Computed values

At the PBE level, Ga5InP4As2 (Cm, monoclinic) (remark: doubtful: it includes the strain energy of another functional's geometry) shows a formation energy from the elements of -0.34 eV atom⁻¹. At the PBE level, TlInAsBr (Fmmm, orthorhombic) shows an a-axis length of 7.253 Å, a b-axis lattice constant of 11.23 Å, a lattice parameter c of 12.29 Å, a D_calc of 6.293 g/cm3, an average nearest-neighbor distance of 2.908 Å and a min. In–1NN distance of 2.674 Å.